DFT results

[r2SCAN ΔSCF] amorphous InGaZnO4 of low density (5.53 g/cm³), Ga atom (with a share of the trapped electrons; neighbours O at 1.96, 1.97 and 1.97 Å; nearest metal Zn at 2.66 Å; 1.22 Å from the defect) at an O vacancy (charge 0; the missing O was bonded to 2 Ga and 2 Zn; nearest metals Ga at 1.2 Å, Zn at 1.8 Å, Zn at 1.9 Å, Ga at 2.6 Å and Ga at 2.9 Å) (remark: not checked against measurements; a learned potential made the glass): Ga 2p chemical shift in binding energy, referenced to the average of all Ga sites in the defect-free film = 0.27 eV
[r2SCAN meta-GGA] amorphous InGaZnO_x (In/Ga/Zn molar ratio 5/1/3), O atom (neighbours Ga at 1.85 Å (which has 4 O), Zn at 2.00 Å (4 O), In at 2.11 Å (6 O); 2.42 Å from the defect) at interstitial H (charge 0; as H on metal; nearest metals Zn at 1.7 Å, In at 2.2 Å, Zn at 2.6 Å, Ga at 3.0 Å and Ga at 3.2 Å) (remark: a learned potential made the glass; the structure isn't a minimum in HSE06; this form is never the stable one in HSE06): s-like net spin within the atom's PAW radius = 0.004 electrons, p-orbital spin population in the atom's PAW sphere = 0.108 electrons
[r2SCAN+rVV10] (100)-oriented β-ZrF4 surface, reaction Zr* + 4 F* + 3 SiBr4(g) → Zr vacancy + ZrFBr3(g) + 3 SiFBr3(g) at a top Zr atom (originally bonded to 6 F), 1.54 nm² cell (remark: this method missed its lab check on which materials etch): ΔE_overall per atom removed = 2.33 eV
[r2SCAN + transition-state theory with r2SCAN vibrations] Ru vacancy on the Al/Ru-terminated (110) surface of Os2Al3-type Ru2Al3, ideal cut (remark: this method missed its lab check on pure metals' adatoms; uses lower magnetic states in which it wasn't relaxed; this ideal face wouldn't be stable in equilibrium): log10 of the defect diffusion coefficient along [-110] in cm²/s at 300 °C = -18.4, log10(δD_s / cm³ s⁻¹) at 100 °C along [-110], stoichiometric crystal = -41.9, log10(δD_s / cm³ s⁻¹) at 300 °C along [-110], stoichiometric crystal = -30.9, log10(δD_s / cm³ s⁻¹) at 400 °C along [-110], stoichiometric crystal = -27.8